Calculated properties

We ran r2SCAN on dolomite CaMgC2O6 in R-3 (+1.5% uniaxial strain along [0001]) and found that its calculated min. direct gap is 6.139 eV.
When SiH3Br in Pmn2_1 is calculated with HSE12s, the calculated energy band gap is 5.8 eV.
We ran LDA on Ba2ZnO3 in Pnma and found that its electron band mass is 0.31 m_e.
We ran HSE06 on Cs3TaS2Po2 in Fmm2 (remark: without LO-TO splitting) and found that its maximum zone-center phonon frequency (no LO-TO splitting) is 444 cm^-1.
When BaO4 in P2/m is calculated with LDA, the lowest zone-centre optic mode frequency (negative when imaginary) is -48.02 cm^-1.
We ran r2SCAN on Rb2MgZnF6 in Fm-3m and found that its κ_l,avg (300 K) is 3.874 W m⁻¹ K⁻¹ and its lattice thermal conductivity (κ_xx + κ_yy + κ_zz)/3 at room temperature with one isotope per element is 3.903 W m⁻¹ K⁻¹.
We ran PBEsol on Lu2IrNi3 in R-3m and found that its ΔH_f is -0.6 eV per atom.
When TiZrNi in I4mm is calculated with PBEsol, the Debye temperature from elastic constants is 340.6 K.